First-principles data

cristobalite-like germanium diselenide (#122), substitutional Ta impurity at the Ge site (Ta_{Ge})
functional: HSE06
nearest-neighbour Ta–Se distance, charge state +1: 2.40 Å
off-center distance of the Ta dopant, charge state +1: 0.02 Å
nearest-neighbour Ta–Se distance, charge state 0: 2.42 Å
off-center distance of the Ta dopant, charge state 0: 0.01 Å
nearest-neighbour Ta–Se distance, charge state -1: 2.45 Å
off-center distance of the Ta dopant, charge state -1: 0.37 Å

As2Se3 (arsenic triselenide) (#12), Ta interstitial defect (Ta_{i})
functional: HSE06
remark: the guest may have taken a host atom's site
nearest-neighbour Ta–Se distance, charge state +3: 2.50 Å

wurtzite cadmium selenide (#186), substitutional Ta impurity at the Cd site (Ta_{Cd})
functional: r2SCAN+rVV10
nearest-neighbour Ta–Se distance, charge state +1: 2.54 Å
off-center distance of the Ta dopant, charge state +1: 0.03 Å